Simulation summary

[DFT-r2SCAN] (100) HfTiO4 surface (Pmma), 7.8 Å thick layer: IP = 7.07 eV
[DFT-PBEsol] (11-20) SnSi5 surface (P3m1), 4.0 Å slab, dangling bonds saturated with H: IP = 5.05 eV
[DFT-r2SCAN] (001) NaCl-type MgSe surface, 5.4 Å thick layer: IP = 5.82 eV
[DFT-r2SCAN] (100) chalcostibite CuSbS2 surface (Pnma), 6.0 Å thick layer: IP = 5.06 eV; vs experiment: CuSbS2 (Pnma): ionisation energy 4.98 eV (thermally treated, after in vacuo surface cleaning, residual Na and oxide, XPS)
[DFT-PBE] (10-10) wurtzite LiI surface, 11.9 Å thick layer: IP = 6.57 eV; vs experiment: LiI (Fm-3m): ionisation energy 7.3 eV (photoemission threshold)
[HSE06@PBE] (010) PbCl2-type BaCl2 surface, 9.4 Å thick layer: IP = 7.66 eV
[PBE0@PBE] Li2CdZnP2 (R3m), (11-20) surface, 4.2 Å film: IP = 5.04 eV
[DFT-HSE06] MgI2, sheet: IP = 7.16 eV
[HSE06@PBE] ZrO2 (P42/nmc), (100) surface, 5.4 Å film: IP = 5.88 eV
[DFT (LDA)] (0001) ilmenite-type LiNbO3 surface (R-3), 9.4 Å thick layer: IP = 7.09 eV
[DFT-r2SCAN] Ga5As4Sb (R3m), (11-20) surface, 6.1 Å film: IP = 5.11 eV
[DFT (LDA)] (0001) GaAlO3 surface (R-3), 4.4 Å thick layer: IP = 6.31 eV